{"compound": "tantalum niobium tungsten carbide Ta2NbWC4", "space_group": "P4mm", "system": "(110) facet, t_film = 6.6 Å", "method": "hybrid DFT (HSE06)", "D(E) averaged from about 0.2 eV below to about 0.2 eV above EF [states/eV per atom]": 0.296}
{"compound": "strontium iridium tin antimonide SrIr2SnSb", "space_group": "P4/nmm", "system": "(100) facet, t_film = 4.4 Å", "method": "hybrid DFT (HSE06)", "D(E) averaged from about 0.2 eV below to about 0.2 eV above EF [states/eV per atom]": 0.493}
{"compound": "intermetallic FeCoPtNi", "space_group": "I-4m2", "system": "(100) facet, t_film = 5.5 Å", "method": "DFT (PBEsol)", "D(E) averaged from about 0.2 eV below to about 0.2 eV above EF [states/eV per atom]": 1.199, "spin polarisation in the vicinity of the Fermi level [%]": -62.65, "largest single-site spin moment (m_max) [μB]": 3.061}
{"compound": "eta-AuSn4", "space_group": "Ccce", "method": "r²SCAN+SOC", "D(E) averaged from about 0.2 eV below to about 0.2 eV above EF [states/eV per atom]": 0.406}
{"compound": "ZrBi", "space_group": "P4/nmm", "method": "LDA (VWN)", "D(E) averaged from about 0.2 eV below to about 0.2 eV above EF [states/eV per atom]": 0.585, "Fermi-surface average of vF [10⁵ m/s]": 5.013}
{"compound": "intermetallic Hf2Rh2Au", "space_group": "P4/mbm", "system": "(100) facet, t_film = 3.7 Å", "method": "DFT (PBEsol)", "D(E) averaged from about 0.2 eV below to about 0.2 eV above EF [states/eV per atom]": 1.319}
{"compound": "intermetallic Ti2Au", "space_group": "I4/mmm", "system": "(001) facet, t_film = 22.3 Å", "method": "DFT (r2SCAN)", "D(E) averaged from about 0.2 eV below to about 0.2 eV above EF [states/eV per atom]": 0.973}
{"compound": "ScCo2BSi", "space_group": "I4mm", "method": "DFT (r2SCAN)", "D(E) averaged from about 0.2 eV below to about 0.2 eV above EF [states/eV per atom]": 0.364}
{"compound": "intermetallic CoPd", "system": "film with its surfaces parallel to the (0001) planes, ~8 Å thick ({111} of the parent cubic lattice), outermost Pd replaced by Pt", "method": "hybrid DFT (HSE06)", "remark": "doubtful: the run may have ended in a false, metastable or unconverged electronic or spin state", "D(E) averaged from about 0.2 eV below to about 0.2 eV above EF [states/eV per atom]": 0.255, "spin polarisation in the vicinity of the Fermi level [%]": 14.49, "largest single-site spin moment (m_max) [μB]": 2.280}
{"compound": "intermetallic YScAgCu", "space_group": "F-43m", "system": "(110) facet, t_film = 9.7 Å", "method": "HSE12", "D(E) averaged from about 0.2 eV below to about 0.2 eV above EF [states/eV per atom]": 0.564}
{"compound": "Mg2Ge", "space_group": "P-62m", "system": "(10-10) surface, 12.3 Å film", "method": "rVV10", "D(E) averaged from about 0.2 eV below to about 0.2 eV above EF [states/eV per atom]": 0.265}
{"compound": "CaCo4In6", "space_group": "I-42m", "system": "(001) surface, 4.8 Å film", "method": "HISS", "D(E) averaged from about 0.2 eV below to about 0.2 eV above EF [states/eV per atom]": 0.328, "spin polarisation in the vicinity of the Fermi level [%]": 24.79, "largest single-site spin moment (m_max) [μB]": 1.941}